{"formula": "Ni1 Ti2", "case": "(101) film, about 14 Å thick ({310} on the underlying cubic axes), with Zr for the outermost Ti", "xc": "vdW-DF3-opt2", "electron work function [eV]": 3.4}
{"formula": "Cd4 Mg1 O5", "case": "(001) film, about 9 Å thick, with Hg for the outermost Cd", "xc": "DFT-PBEsol", "remark": "doubtful", "electron work function [eV]": 5.1}
{"formula": "orthorhombic B3 Ta1 V1", "sg": "Cmcm, #63", "case": "(001) slab, 9.1 Å film", "xc": "optB88-vdW", "electron work function [eV]": 4.9}
{"formula": "cubic Hf1 Ir1 Pd1 Sc1", "sg": "F4̄3m, #216", "case": "(110) slab, 6.9 Å film", "xc": "DFT-PBEsol", "electron work function [eV]": 4.0}
{"formula": "tetragonal Cr1 Hf2 N4 Ti1", "sg": "I4̄m2, #119", "case": "(100) slab, 8.8 Å film", "xc": "r2SCAN+rVV10", "electron work function [eV]": 2.6}
{"formula": "rhombohedral Au1 V6", "sg": "R3̄, #148", "case": "(101̄0) slab, 12.9 Å film", "xc": "r2SCAN+D3(BJ)-ATM+SOC", "electron work function [eV]": 4.3}
{"formula": "tetragonal Ag2 Au2 La1", "sg": "I4/mmm, #139", "case": "(101) slab, 11.5 Å film", "xc": "DFT-PBEsol", "electron work function [eV]": 4.3}
{"formula": "HfWO4", "sg": "Cmmm", "case": "(100) surface, 13.5 Å film", "xc": "DFT-r2SCAN", "electron work function [eV]": 4.6}
{"formula": "Co2Ge", "case": "(100) film, about 7 Å thick", "xc": "DFT-PBEsol", "electron work function [eV]": 4.7}
{"formula": "tetragonal Pd1 Pt4 Ru1", "sg": "P4/mmm, #123", "case": "(110) slab, 3.9 Å film", "xc": "MS-B86bl", "electron work function [eV]": 5.5}
{"formula": "Ag8Cu", "sg": "P-1", "case": "(100) surface, 9.4 Å film", "xc": "DFT-PBEsol", "electron work function [eV]": 4.3}
{"formula": "As1 Ba1 Ge1", "case": "(11-20) film, about 9 Å thick, with Al for the outermost As", "xc": "LDA+SOC", "electron work function [eV]": 3.5}
{"formula": "Mn1 Ti1 W2", "case": "(110) film, about 9 Å thick, with Hf for the outermost Ti", "xc": "DFT-r2SCAN", "remark": "doubtful", "electron work function [eV]": 4.6}
{"formula": "MnCuGa", "case": "(11-20) film, about 8 Å thick, with Ni for the outermost Cu", "xc": "DFT-r2SCAN", "electron work function [eV]": 4.5}
{"formula": "tetragonal Si1 Te1 V1", "sg": "P4/nmm, #129", "case": "sheet, 3 layers", "xc": "WC", "electron work function [eV]": 4.5}
{"formula": "CaNiAl", "sg": "Pbcm", "case": "(010) surface, 15.0 Å film", "xc": "DFT-r2SCAN", "electron work function [eV]": 3.0}